First-principles data

Formula	Symmetry	Case	Theory	Result
NiBa2F6	P-3m1	-	HSE	G_VRH 32.73 GPa; Young's modulus (Voigt–Reuss–Hill average) 85.52 GPa; elastic stiffness coefficient c11 120.6 GPa; elastic stiffness coefficient c12 48.26 GPa; elastic stiffness coefficient c13 53.32 GPa; elastic stiffness coefficient c33 111.5 GPa
ZnCd2S2Te	Imm2	(010) slab, d_slab = 6.3 Å	PET-MAD-S 1.6 (machine-learned potential)	γ_surf 0.44 J/m^2
CrNa2KO4	I-42m	(100) slab, d_slab = 11.5 Å	r²SCAN+rVV10	electron affinity χ 3.80 eV
Rh2SrSiGe	Cmme	As(Si), 1-in-6 replacement	r²SCAN	a-axis length 6.014 Å; unit-cell parameter b 6.017 Å; c 10.03 Å; mean distance between the dopant and its 5 nearest neighbours 2.512 Å; ΔV/V (per-atom volumes) 0.556 %